At the rev-vdW-DF2 level, Sn2S3Se (#12) (-1% biaxial strain in the (001) plane) shows a calculated smallest direct gap of 0.573 eV.
At the SevenNet-l3i5 (machine-learned potential) level, Co2Fe2Ni3 (Cm) shows a formation energy of -0.08 eV/atom.
At the PBEsol level, SrAlBi2 (#123) shows a volume of 28.4 Å³/atom.
According to HSE06, ScPtCuZn (#216) has a formation energy of -0.72 eV/atom.
According to LDA, CrIn2Se2S2 (#74) (no spin) has a density of states within about 0.4 eV of the Fermi level of 0.849 states/eV per atom.
According to HSE12, MgAgP (#129) has a calculated band gap of 0.38 eV.
According to SevenNet-l3i5 (machine-learned potential), ReRu3Co2 (#38) has a formation energy of 0.02 eV/atom.
According to HSE06, Mg2PtPd3 (#65) (+2.25% biaxial strain in the (001) plane) has a calculated band gap of 0.00 eV.
According to PET-MAD-S 1.6 (machine-learned potential), Ti7AlN2 (#225) has a formation energy of -0.97 eV/atom.
According to PBEsol, Rb2InAuH6 (#139) has a calculated band gap of 0.00 eV.
According to DD-RSH-CAM, MgC2 (P42/mnm) has a calculated smallest direct gap of 4.867 eV and a median energy of the optical transitions of 8.913 eV.
According to HSE06, HgSe (P3221) (+1.6% uniaxial strain along [1-100]) has a calculated smallest direct gap of 2.115 eV. As measured, unstrained HgSe (F-43m) has a band gap of 0.0 eV (zero-gap material).
At the WC level, Au3GaTe4 (#121) (remark: doubtful: it includes the strain energy of another functional's geometry) shows a formation energy of -0.07 eV/atom.
According to PBEsol, Mg2Pd2TeSeO12 (#5) has a lowest optical phonon at the zone centre (negative if imaginary) of 108.9 cm⁻¹, a mean electronic relative permittivity of 5.661 and a long-wavelength refractive index (mean over directions) of 2.379.
According to r2SCAN+rVV10, C6H10S2 (#14) (-1.5% biaxial strain in the (001) plane) has a hole mass (harmonic mean over directions) of 1.290 m_e.
According to r2SCANh, α-Mg2V2O7 (P21/c) (-2% uniaxial strain along [010]) has a calculated band gap of 4.54 eV.
At the r²SCAN level, Cd2Al2SiGeO8F2 (#5) shows a transverse speed of sound in a polycrystal of 3.599 km/s and an elastic Debye temperature of 539.2 K.
According to r²SCAN, P3-type NaVS2 (+1% uniaxial strain along [11-20]) (remark: not the ground state) has a spin polarisation near the Fermi level of 100 %.
According to PBEsol, MgCu2GeTe4 (#38) has a volume of 28.0 Å³/atom.
At the BEEF-vdW level, CaZnTi4O8 (#38) shows a density of states within about 0.4 eV of the Fermi level of 0.464 states/eV per atom.
According to r2SCAN+rVV10, alpha-Mg2C3 (at 3 GPa) (remark: doubtful) has a hole mass (harmonic mean over directions) of 1.234 m_e.
At the v2-sregTM level, ScIrCoGe (#216) (on the lattice of ScIrCoSn) shows a density of states within about 0.2 eV of the Fermi level of 0.358 states/eV per atom, a mean Fermi velocity of 4.702 10⁵ m/s, a spin polarisation near the Fermi level of 71.41 % and a largest spin moment on one atom of 1.296 μB.
According to HSE06, AuNiP (P4/nmm) (on the lattice of RhNiP) has a calculated band gap of 0.00 eV.
At the PBEsol level, Pb5SnSe6 (#164) (+3% uniaxial strain along [0001]) shows a volume of 28.2 Å³/atom.
According to HSE06+D3, CS14 (#166) has a calculated smallest direct gap of 3.776 eV and a hole mass (harmonic mean over directions) of 2.893 m_e.
According to HISS+SOC, Ta4Pt5Pd (#123) (+3% uniaxial strain along [100]) has a density of states within about 0.2 eV of the Fermi level of 0.503 states/eV per atom.
At the SevenNet-0 (machine-learned potential) level, HfZrV6N8 (#69) shows a formation energy of -1.18 eV/atom.
At the HSE06 level, HgTl2PbBr4 (C2/m) (remark: doubtful: it includes the strain energy of another functional's geometry) shows a formation energy of -0.87 eV/atom.
According to PBEsol, Nb2MoRu4Ag (#123) (-1% biaxial strain in the (001) plane) has a volume of 15.0 Å³/atom.
According to PBE0, SrPbW2O8 (#82) has a calculated smallest direct gap of 5.985 eV.
According to optPBE-vdW, LuAu3As2 (C2/m) (on the lattice of LaAu3As2) (remark: doubtful: a control may not isolate what it is meant to, or may not be quite as described) has a density of states within about 0.4 eV of the Fermi level of 0.356 states/eV per atom.
At the PBEsol level, RhZn2Ga (P21/m) (+0.5% biaxial strain in the (001) plane) shows a density of states within about 0.2 eV of the Fermi level of 0.386 states/eV per atom, an energy relative to the unstrained cell of 0.411 meV/atom and a mean in-plane stress, positive in tension of 1.229 GPa.